Calculated properties

[GGA-PBE] omega-phase titanium: lattice constant a = 4.573 Å, lattice constant c = 2.827 Å, density = 4.659 g/cm³, mean distance to the nearest neighbour = 2.702 Å; vs lab value: a = 4.625, c = 2.813 Å (ω); Ti (hexagonal, P63/mmc): density 4.54 g/cm³
[GGA-PBE] Sc2In3AlN6 (Cm, #8), -3.6% (001) biaxial strain: lattice constant a = 16.11 Å, lattice constant b = 3.102 Å, lattice constant c = 5.779 Å, density = 6.558 g/cm³, mean distance to the nearest neighbour = 2.146 Å, shortest distance from Sc to its first shell of neighbours = 2.127 Å
[GGA-PBE] TaNbN2 (Pmc2_1, #26): lattice constant a = 3.204 Å, lattice constant b = 5.726 Å, lattice constant c = 5.678 Å, density = 9.623 g/cm³, mean distance to the nearest neighbour = 2.054 Å
[GGA-PBEsol] HfNb3N4 (R-3m), at 4 GPa: lattice constant a = 3.103 Å, lattice constant c = 30.43 Å, density = 10.08 g/cm³, mean distance to the nearest neighbour = 2.190 Å, shortest distance from N to its first shell of neighbours = 2.174 Å, longest distance from N to its first shell of neighbours = 2.209 Å
[GGA-PBE] NiFe (C2/m, #12), uniaxial strain ∥ [010]: +3%: lattice constant a = 9.300 Å, lattice constant b = 2.584 Å, lattice constant c = 4.320 Å, density = 8.274 g/cm³, mean distance to the nearest neighbour = 2.507 Å, shortest distance from Fe to its first shell of neighbours = 2.502 Å; vs lab value: unstrained NiFe (tetrataenite, P4/mmm): density 8.275 g/cm³ (calculated from cell)
[GGA-PBEsol] Y2Se2Te (I-4m2, #119), at p = 4 GPa: lattice constant a = 4.198 Å, lattice constant c = 17.37 Å, density = 5.028 g/cm³, mean distance to the nearest neighbour = 2.726 Å, shortest distance from Se to its first shell of neighbours = 2.639 Å, longest distance from Se to its first shell of neighbours = 2.742 Å
[PBE+U] GeFe4O7 (P3, #143): lattice constant a = 7.935 Å, lattice constant c = 4.969 Å
[GGA-PBE] Nd2Cu9Mn3P7 (Pm, #6): lattice constant a = 9.562 Å, lattice constant b = 3.843 Å, lattice constant c = 9.571 Å, β of the conventional cell = 119.9 °
[r²SCAN] Pb2ZrSnO6 (P4mm, #99): lattice constant a = 5.816 Å, lattice constant c = 4.194 Å, density = 8.431 g/cm³, mean distance to the nearest neighbour = 2.141 Å, shortest distance from Pb to another atom = 2.590 Å
[GGA-PBEsol] Sn3GeO8 (P2): lattice constant a = 4.652 Å, lattice constant b = 5.654 Å, lattice constant c = 5.142 Å, density = 6.839 g/cm³, mean distance to the nearest neighbour = 1.964 Å, β of the conventional cell = 91.34 °
[GGA-PBEsol] Pb2SeTe (C2/m), C2/m order: lattice constant a = 23.05 Å, lattice constant b = 4.438 Å, lattice constant c = 7.672 Å, density = 8.356 g/cm³, mean distance to the nearest neighbour = 3.107 Å, β of the conventional cell = 109.3 °
[GGA-PBE] aluminium nitride, freestanding sheet: lattice constant a = 3.135 Å, mean distance to the nearest neighbour = 1.810 Å, height between the outermost atoms = 0.000 Å, shortest distance from Al to its first shell of neighbours = 1.810 Å, longest distance from Al to its first shell of neighbours = 1.810 Å
[GGA-PBE] Cs2SnClI5 (I4mm), at 1 GPa: lattice constant a = 8.176 Å, lattice constant c = 11.41 Å, density = 4.590 g/cm³, mean distance to the nearest neighbour = 3.059 Å, shortest distance from Cs to its first shell of neighbours = 4.053 Å, longest distance from Cs to its first shell of neighbours = 4.101 Å
[GGA-PBEsol] Ti2CN (R-3m, #166): lattice constant a = 3.004 Å, lattice constant c = 14.74 Å, density = 5.266 g/cm³, mean distance to the nearest neighbour = 2.123 Å
[r2SCAN+D3(BJ)] BiSbTe3 (P3m1, #156), at p = 2 GPa: lattice constant a = 4.287 Å, lattice constant c = 30.16 Å, density = 7.403 g/cm³, mean distance to the nearest neighbour = 3.040 Å, shortest distance from Sb to its first shell of neighbours = 2.987 Å, longest distance from Sb to its first shell of neighbours = 3.138 Å
[r²SCAN] RuCo3NiSi10 (Cm, #8), uniaxial strain ∥ [010]: -2%: lattice constant a = 12.67 Å, lattice constant b = 3.692 Å, lattice constant c = 9.406 Å, density = 5.273 g/cm³, mean distance to the nearest neighbour = 2.300 Å, shortest distance from Ru to its first shell of neighbours = 2.411 Å